compound & symmetry & theory & result \\
\hline
C$_9$H$_9$N$_5$O$_3$ & Cc & r2SCAN+rVV10 shifted to the HSE06 gap & refractive index n (λ → ∞) 1.74; high-frequency dielectric constant 3.02; index of refraction at 589 nm 1.79; optical anisotropy Δn in the long-wavelength limit 0.274; optical anisotropy Δn (589 nm) 0.320; constringence 20 \\
inverse spinel copper(II) gallate & P4$_1$22 & r2SCAN shifted to the HSE06 gap & refractive index n (λ → ∞) 1.94; high-frequency dielectric constant 3.78; index of refraction at 589 nm 1.99; optical anisotropy Δn in the long-wavelength limit 0.131; optical anisotropy Δn (589 nm) 0.156; constringence 28 \\
Cs$_2$Li$_2$NpS$_4$ & C2/m & r2SCAN+rVV10 shifted to the HSE06 gap & refractive index n (λ → ∞) 2.10; high-frequency dielectric constant 4.41; index of refraction at 589 nm 2.19; optical anisotropy Δn in the long-wavelength limit 0.099; optical anisotropy Δn (589 nm) 0.127; constringence 15 \\
C$_{10}$H$_8$ClCuN$_2$S & P$\bar{1}$ & r2SCAN+rVV10 shifted to the HSE06 gap & refractive index n (λ → ∞) 1.98; high-frequency dielectric constant 3.92; index of refraction at 589 nm 2.16; optical anisotropy Δn in the long-wavelength limit 0.314; optical anisotropy Δn (589 nm) 0.482; threshold energy for direct absorption of 1 per micrometer 2.46 eV \\
Rb$_3$PmEr$_2$S$_6$ & C2/m & r2SCAN+rVV10 shifted to the HSE06 gap & refractive index n (λ → ∞) 2.15; high-frequency dielectric constant 4.63; index of refraction at 589 nm 2.25; optical anisotropy Δn in the long-wavelength limit 0.089; optical anisotropy Δn (589 nm) 0.113; constringence 15 \\
RbNpCl$_4$ & C2/c & r2SCAN+rVV10 shifted to the HSE06 gap & refractive index n (λ → ∞) 1.92; high-frequency dielectric constant 3.69; optical anisotropy Δn in the long-wavelength limit 0.498; optical anisotropy Δn (589 nm) 1.178; threshold energy for direct absorption of 1 per micrometer 1.53 eV; calculated absorption edge offset above E$_g$ 0.00 eV \\
C$_8$H$_{20}$Br$_2$CoN$_4$O$_4$ & P2$_1$/c & r2SCAN+rVV10 shifted to the HSE06 gap & refractive index n (λ → ∞) 1.61; high-frequency dielectric constant 2.59; index of refraction at 589 nm 1.63; optical anisotropy Δn in the long-wavelength limit 0.146; optical anisotropy Δn (589 nm) 0.154; constringence 49 \\
Rb$_3$Ho$_3$ThTe$_8$ & R$\bar{3}$m & r2SCAN+rVV10 shifted to the HSE06 gap & refractive index n (λ → ∞) 2.50; high-frequency dielectric constant 6.24; index of refraction at 589 nm 2.85; optical anisotropy Δn in the long-wavelength limit 0.211; optical anisotropy Δn (589 nm) 0.410; threshold energy for direct absorption of 1 per micrometer 2.57 eV \\
Rb$_2$BaNp$_2$O$_7$ & I4/mmm & r2SCAN shifted to the HSE06 gap & refractive index n (λ → ∞) 1.96; high-frequency dielectric constant 3.83; index of refraction at 589 nm 2.02; optical anisotropy Δn in the long-wavelength limit 0.039; optical anisotropy Δn (589 nm) 0.033; threshold energy for direct absorption of 1 per micrometer 3.00 eV \\
SrLa2Te4 & I-42d & r2SCAN shifted to the HSE06 gap with spin–orbit coupling & refractive index n (λ → ∞) 3.02; high-frequency dielectric constant 9.10; index of refraction at 589 nm 3.70; optical anisotropy Δn in the long-wavelength limit 0.002; optical anisotropy Δn (589 nm) 0.020; threshold energy for direct absorption of 1 per micrometer 1.91 eV \\
Zn$_2$FeTa$_2$O$_8$ & C2/c & r2SCAN+U shifted to the HSE06 gap & refractive index n (λ → ∞) 2.11; high-frequency dielectric constant 4.45; index of refraction at 589 nm 2.17; optical anisotropy Δn in the long-wavelength limit 0.038; optical anisotropy Δn (589 nm) 0.036; constringence 26 \\
BaYCuS$_3$ & Cmcm & r2SCAN shifted to the HSE06 gap & refractive index n (λ → ∞) 2.40; high-frequency dielectric constant 5.77; index of refraction at 589 nm 2.54; optical anisotropy Δn in the long-wavelength limit 0.074; optical anisotropy Δn (589 nm) 0.084; threshold energy for direct absorption of 1 per micrometer 2.75 eV \\
Li2CuF4 & P4122 & r2SCAN shifted to the HSE06 gap & refractive index n (λ → ∞) 1.43; high-frequency dielectric constant 2.03; index of refraction at 589 nm 1.43; optical anisotropy Δn in the long-wavelength limit 0.050; optical anisotropy Δn (589 nm) 0.053; constringence 83 \\
K$_2$CaCdSb$_2$ & P$\bar{4}$m2 & r2SCAN+rVV10 shifted to the HSE06 gap & refractive index n (λ → ∞) 2.81; high-frequency dielectric constant 7.87; index of refraction at 589 nm 3.50; optical anisotropy Δn in the long-wavelength limit 0.080; optical anisotropy Δn (589 nm) 0.163; threshold energy for direct absorption of 1 per micrometer 1.44 eV \\
FeNbO$_3$F & P2$_1$/m & r2SCAN+U shifted to the HSE06 gap & refractive index n (λ → ∞) 2.04; high-frequency dielectric constant 4.18; index of refraction at 589 nm 2.11; optical anisotropy Δn in the long-wavelength limit 0.175; optical anisotropy Δn (589 nm) 0.191; constringence 22 \\
RbSCl$_3$ & P$\bar{1}$ & r2SCAN+rVV10 shifted to the HSE06 gap & refractive index n (λ → ∞) 1.85; high-frequency dielectric constant 3.42; index of refraction at 589 nm 1.91; optical anisotropy Δn in the long-wavelength limit 0.447; optical anisotropy Δn (589 nm) 0.516; constringence 19 \\
thallium tin trichloride & R$\bar{3}$ & r2SCAN+rVV10 shifted to the HSE06 gap & refractive index n (λ → ∞) 2.02; high-frequency dielectric constant 4.10; index of refraction at 589 nm 2.10; optical anisotropy Δn in the long-wavelength limit 0.005; optical anisotropy Δn (589 nm) 0.003; constringence 19 \\
K$_6$Pd$_3$Br$_4$Cl$_8$ & Amm2 & r2SCAN+rVV10 shifted to the HSE06 gap & refractive index n (λ → ∞) 1.78; high-frequency dielectric constant 3.18; index of refraction at 589 nm 1.83; optical anisotropy Δn in the long-wavelength limit 0.259; optical anisotropy Δn (589 nm) 0.312; threshold energy for direct absorption of 1 per micrometer 3.66 eV \\
Y$_2$Te$_2$Se & Ibam & r2SCAN+rVV10 shifted to the HSE06 gap & refractive index n (λ → ∞) 2.88; high-frequency dielectric constant 8.30; index of refraction at 589 nm 3.33; optical anisotropy Δn in the long-wavelength limit 0.118; optical anisotropy Δn (589 nm) 0.238; threshold energy for direct absorption of 1 per micrometer 1.49 eV \\
Ba$_2$Cu$_2$ThTe$_5$ & C2/m & r2SCAN+rVV10 shifted to the HSE06 gap & refractive index n (λ → ∞) 2.96; high-frequency dielectric constant 8.76; index of refraction at 589 nm 3.49; optical anisotropy Δn in the long-wavelength limit 0.177; optical anisotropy Δn (589 nm) 0.470; threshold energy for direct absorption of 1 per micrometer 1.03 eV \\
C$_{14}$H$_{14}$O$_3$ & P2$_1$ & r2SCAN+rVV10 shifted to the HSE06 gap & refractive index n (λ → ∞) 1.79; high-frequency dielectric constant 3.19; index of refraction at 589 nm 1.85; optical anisotropy Δn in the long-wavelength limit 0.394; optical anisotropy Δn (589 nm) 0.477; constringence 15 \\
defect chalcopyrite zinc aluminum selenide & - & r2SCAN shifted to the HSE06 gap & refractive index n (λ → ∞) 2.38; high-frequency dielectric constant 5.65; index of refraction at 589 nm 2.50; optical anisotropy Δn in the long-wavelength limit 0.002; optical anisotropy Δn (589 nm) 0.005; constringence 16 \\
KGe$_2$N$_3$ & Cmc2$_1$ & r2SCAN shifted to the HSE06 gap & refractive index n (λ → ∞) 2.12; high-frequency dielectric constant 4.48; index of refraction at 589 nm 2.17; optical anisotropy Δn in the long-wavelength limit 0.086; optical anisotropy Δn (589 nm) 0.098; constringence 27 \\
GaCrTiO$_6$ & P4$_2$nm & r2SCAN+U shifted to the HSE06 gap & refractive index n (λ → ∞) 3.00; high-frequency dielectric constant 8.98; index of refraction at 589 nm 3.31; optical anisotropy Δn in the long-wavelength limit 0.088; optical anisotropy Δn (589 nm) 0.530; threshold energy for direct absorption of 1 per micrometer 1.38 eV \\